Simulation summary

formula & space group & system & theory & plasma energy of the free electrons [eV] \\
\hline
Ca$_{3}$Sb$_{2}$O & Cmcm, No. 63 & - & r²SCAN+rVV10, from the optical spectrum & 4.75 \\
Cu$_{6}$CaGe$_{2}$ & P4/mmm, No. 123 & wavelength: 555, thickness: 200 & PBEsol, from the optical spectrum & 5.74 \\
Zr$_{5}$O$_{2}$ & C2/c, No. 15 & - & r²SCAN, from the optical spectrum & 2.00 \\
Y4ZnTe3 & Pm-3m & - & r²SCAN+rVV10, from the optical spectrum & 2.76 \\
Mg2ZrSn & P4/mmm & - & r²SCAN, from the optical spectrum & 4.03 \\
Ta$_{3}$SiC & Cmcm, No. 63 & - & r²SCAN, from the optical spectrum & 3.93 \\
Y2AsTe & R-3m & - & r²SCAN, from the optical spectrum & 4.00 \\
Nb$_{5}$Sr$_{4}$O$_{15}$ & C2/m, No. 12 & - & r²SCAN+rVV10, from the optical spectrum & 3.72 \\